When Ni2SiO4 (Fd-3m) is measured, the density is 5.35 g/cm³ (spinel, 298 K, X-ray). According to r2SCAN+U+rVV10, gamma-nickel orthosilicate has a D_calc of 5.36 g/cm3 and an energy relative to competing phases of -17 meV/atom.
According to a calculation of effective masses (r2SCAN on HSE06's structure, without spin-orbit coupling), Ba₃GeO₄ (Pmn2₁, #31) has a conduction-band density of states effective mass of 2.10 mₑ, a hole DOS mass of 1.78 mₑ, a mean hole effective mass m_h* of 1.06 mₑ, a closest approach in energy of the next band to the lowest conduction band in the vicinity of the CBM of 0.00 eV, a lightest principal electron mass of 0.81 mₑ and an electron effective mass in the heaviest direction of 1.91 mₑ.